Calculated properties

Crystal, Symmetry, Case, Method, Remark, Result, lab value
CuSiAsS, R3m, "(11-20) surface, 3.8 Å film", DFT-PBEsol, -, IP 5.3 eV, -
TiTaWMo, F-43m, "neutral Mo vacancy, 32-atom cell", r²SCAN+SOC, -, N(E) within ~0.4 eV of EF 1.169 states/eV per atom, -
Zr2S, P-3m1, -, DFT-r2SCAN, -, N(E) within ~0.4 eV of EF 0.433 states/eV per atom, -
A15 Ta3Au, -, "Fe_Au center, 1 in 8", r²SCAN+rVV10, doubtful: it includes the strain energy of another functional's geometry, substitution energy E_sub 0.2 eV, -
CdSn4Se5, -, "(001) film, about 15 Å thick ({100} on the underlying cubic axes)", DFT-PBEsol, -, cell length a 4.179 Å; mean nearest-neighbour distance 2.858 Å; height difference Δz between the highest and lowest atoms 11.59 Å, -
Ca2BiO4, Fd-3m, "neutral V_Ca center, 56-atom cell, from the pure elements", DFT-r2SCAN, -, formation energy 6.6 eV, -
Mn3Sn, -, "film with its surfaces parallel to the (10-10) planes, about 9 Å thick, with Pt for the outermost Sn", DFT-PBEsol, doubtful, calculated band gap Eg 0.0 eV, -
layered hexagonal MgMoN2, -, "Pb_Mo center, 1 in 8", r²SCAN+rVV10, -, calculated widest gap in the density of states around EF 0.495 eV; calculated ε(lowest unoccupied) − ε(highest occupied) 0.000 eV, -
Fe2NiW, P4/mmm, -, DFT-r2SCAN, "doubtful: the cells may be in different spin or electronic states, so their differences needn't come from the stated change", total magnetic moment per atom 0.5 Bohr magnetons per atom, -
Ag2Al2TeSe3, Fmm2, -, DFT-PBEsol, doubtful, hole conductivity effective mass (directional harmonic mean) 0.222 mₑ, -
CuCrO2, C2/m, "neutral Cu_Cr center, 32-atom cell", r²SCAN-L, -, calculated widest gap in the density of states around EF 1.322 eV; calculated ε(lowest unoccupied) − ε(highest occupied) 0.000 eV, undoped CuCrO2 (R-3m): band gap = 3.2 eV
orthorhombic PtGe, -, "(110) surface, 9.4 Å film", r²SCAN+SOC, doubtful: it includes the strain energy of another functional's geometry, E_surf 1.3 J/m2, -